First-principles data

We ran r²SCAN on CdPbSeTe (space group R3m) and found that its theoretical band gap is 1.03 eV.
When Ag5Cl4Br (space group I4/mmm) is calculated with PBE+D3(BJ) (remark: doubtful: it includes the strain energy of another functional's geometry), the formation energy is -0.46 eV per atom.
We ran PBEsol on NbS (space group P6̄m2) and found that its elastic Debye temperature is 533.0 K.
We ran LAK on PbGeSSe (space group Pmc21) (remark: doubtful: it relaxed to a cell whose proportions differ from the given one's by over 8%) and found that its volume is 27.7 Å³ per atom.
When a 2D sheet of ReSeS (on the lattice of TaSeS) is calculated with PBEsol (remark: doubtful), the work function is 3.91 eV.
We ran PBE+D3(BJ) on ordered CaBr₀.₅I₁.₅ (space group P3m1) (on the lattice of Pb2BrI3) and found that its mean distance to the nearest neighbour is 3.088 Å and its mean distance from the Ca site to its 6 nearest neighbours is 3.105 Å.
When ordered Sc₀.₅Al₀.₅N (space group Pna2₁) (-1.5% biaxial strain in the (100) plane) is calculated with HSE06, the theoretical smallest direct gap is 3.604 eV.
When HfTi3 (space group Imm2) (-2.4% uniaxial strain along [100]) is calculated with r²SCAN, the density of states within about 0.2 eV of the Fermi level is 0.884 states/eV per atom and the mean Fermi velocity is 3.064 10⁵ m/s.
We ran PBE+U on Ag₂Mn₂TeO₆ (space group C2/m) and found that its theoretical gap between filled and empty bands at the mesh's k-points, which can be wider than the band gap (0 if under 0.1 eV) is 0.67 eV.
When HfTiSi2 (space group P21/m) (-1% uniaxial strain along [010]) is calculated with PBE, the density of states within about 0.2 eV of the Fermi level is 0.286 states/eV per atom, the energy relative to the unstrained cell is 1.039 meV/atom and the uniaxial stress, positive in tension is -1.887 GPa.
We ran PBEsol on NbSi₇C₈ (space group P3m1) and found that its formation energy is -0.16 eV per atom.
When Ba2ZrPbO6 (space group P4/mmm) is calculated with HSEsol, the theoretical band gap is 1.39 eV.